thermal atomic layer deposition of Mo on the (321) face of molybdenum from bis(cyclopentadienyl)molybdenum(IV) dihydride and then O2, doses: 10 Pa for 2 s then 100 Pa for 10 s, with 5 s purges
functional: a mean-field microkinetic model on RPBE//rev-vdW-DF2 (worse than guessing on published processes)
remark: this model missed its lab check; every site acts as a step edge in the model; the precursor already loosens a ligand as it lands; the model has no sink for the precursor's carbon, so any that stays limits growth; saturation is unsure, as dense layers rebuild the surface; self-limited growth; the outcome rests on a by-product's vapour pressure, which is very unsure
net GPC (Mo, 300 °C): 1.3 atoms/nm²